Simulation summary

Si0.5Ge0.5(100)-(2×1), with one H on each dimer atom, then modified (added O: 13.1 per nm²), recoil ejection of Si(OH)2 from the surface, kick along the outward normal to the group Si(OH)2 as a whole, which has 2 Si-O bonds to the surface and whose Si lies 1.80 Å below the highest atom, 1.22 nm² cell at 0 K, one trajectory after a recoil of 12.34 eV by r2SCAN molecular dynamics → outgoing polar angle θ_out of SiO(OH)₂ at the point of escape 30 °, translational kinetic energy of SiO(OH)₂ parallel to the surface at the moment of escape 0.17 eV, E_kin (rot. + vib.) of the outgoing SiO(OH)₂ as it escapes the surface 1.90 eV, total kinetic energy of the slab atoms at the moment the SiO(OH)₂ comes clear 1.33 eV, maximum atomic displacement in the slab as the SiO(OH)₂ clears the surface 0.99 Å
surface obtained by adding 3.6 Cl atoms per nm² to bare Al(111), recoil ejection of AlCl from the surface, kick along the outward normal to the group fragment of 1 Al and 1 Cl as a whole, which has 2 Al-Al and 2 Al-Cl bonds to the surface and whose Al lies 1.65 Å below the highest atom, 0.83 nm² cell at 0 K, one trajectory after a recoil of 2.249 eV by r2SCAN molecular dynamics → outgoing polar angle θ_out of AlCl₃ at the point of escape 28 °, translational kinetic energy of AlCl₃ parallel to the surface at the moment of escape 0.03 eV, E_kin (rot. + vib.) of the outgoing AlCl₃ as it escapes the surface 0.57 eV, total kinetic energy of the slab atoms at the moment the AlCl₃ comes clear 0.36 eV, maximum atomic displacement in the slab as the AlCl₃ clears the surface 0.28 Å